When hexagonal MgScAu2Si2 (11-20) (space group No. 187) (8.4-Å-thick slab) is calculated with r2SCAN+SOC, the density of electronic states g(E) within roughly 0.2 eV on either side of the Fermi level is 0.390 states/eV per atom.
When tetragonal TiVGe (0 0 1) (space group No. 139) (13.8-Å-thick slab) is calculated with hybrid DFT (HSE06), the density of electronic states g(E) within roughly 0.2 eV on either side of the Fermi level is 0.363 states/eV per atom.